## K₃SrF₇ in #8
r²SCAN results
mh* at 7° from [101̄]: 23 m₀
mh* at 13° from [101]: 45 m₀

## C₁₅H₁₄O₄ in #2
r²SCAN+rVV10 results
mh* at 18° from [11̄0]: 18 m₀

## Ga₂SiO₄F₂ in #62
r²SCAN results
m*h,∥c: 2.0 m₀
hole effective mass along [100]: 2.8 m₀
mh* along b: 7.3 m₀

## Ca₂WO₅ in #5
r²SCAN results
valence-band hole effective mass at an angle of 8° to c: 1.2 m₀
hole effective mass at 8° from the normal to the bc plane: 5.0 m₀
mh* along b: 17 m₀

## Tl2Bi2USe6 in C2/m
r²SCAN+rVV10 results
hole effective mass at 18° from the a axis: 2.3 m₀
hole mass 18° off the ab-plane normal: 15 m₀
mh* along b: 22 m₀

## Rb₃MgHg₂F₉ in #164
r²SCAN results
m* of holes parallel to the (001) plane: 4.1 m₀
m*h,∥c: 8.0 m₀

## Fr₂PdF₅ in #123
r²SCAN results
m*h,∥c: 0.19 m₀

## CoBO₃ in #167
r²SCAN+U results
m* of holes parallel to the (001) plane: 3.0 m₀
m*h,∥c: 1.1 m₀